Computed values

GeCl$_{4}$ adsorbed on the clean m-ZrO$_{2}$(-111) surface, coverage 0.75 × 10¹⁴ cm⁻², molecular state by r2SCAN+rVV10 (remark: at best metastable, as a reacted form is lower in r2SCAN+rVV10) => minimum Cl-Zr distance between adsorbate Cl and surface Zr 2.61 Å, minimum Ge-O distance between adsorbate Ge and surface O 1.74 Å, largest Δr(Ge–Cl) upon adsorption 0.380 Å